r2SCAN meta-GGA gives the yttrium ruthenium silicide YRu4Si6 in #121 (-3% uniaxial strain along [110]) a N(E) within ~0.4 eV of E_F of 0.339 states/eV per atom, a strain energy E_s of 9.917 meV atom⁻¹ and a uniaxial stress σ (positive in tension) of -6.647 GPa.
r2SCAN meta-GGA gives Co3Al2Si in P4/mmm (no spin) a N(E) within ~0.4 eV of E_F of 0.583 states/eV per atom and an energy difference ΔE relative to the calculation started from ferromagnetic (FM) order of 89.54 meV per Co atom.
SOGGA predicts that the V-Cr-Al compound V6Cr5Al in #71 has a N(E) within ~0.4 eV of E_F of 0.943 states/eV per atom.
DFT (PBEsol) gives the Fe-Rh-Pd-Ni compound Fe7Rh3PdNi3 in #99 a N(E) within ~0.4 eV of E_F of 1.067 states/eV per atom, a spin polarization near the Fermi level of -13.48 % and a maximum site-projected spin moment of 2.790 Bohr magnetons.
rev-vdW-DF2 gives TaSn3S8 in P-3m1 (-0.5% biaxial strain in the (0001) plane) a N(E) within ~0.4 eV of E_F of 0.192 states/eV per atom, a strain energy E_s of 0.576 meV atom⁻¹ and a mean biaxial stress (tension positive) of -0.802 GPa.
rev-vdW-DF2 predicts that the titanium chromium selenide Ti3CrSe8 in #164 has a N(E) within ~0.4 eV of E_F of 0.383 states/eV per atom, a spin polarization near the Fermi level of 34.93 % and a maximum site-projected spin moment of 2.499 Bohr magnetons.
mBEEF gives the Fe-In-Sn compound Fe10InSn in #12 a N(E) within ~0.4 eV of E_F of 0.679 states/eV per atom, a spin polarization near the Fermi level of -47.45 % and a maximum site-projected spin moment of 2.801 Bohr magnetons.
r2SCAN meta-GGA gives the La-Fe compound La2Fe17 in #166 a N(E) within ~0.4 eV of E_F of 0.681 states/eV per atom, a spin polarization near the Fermi level of -56.08 % and a maximum site-projected spin moment of 2.724 Bohr magnetons.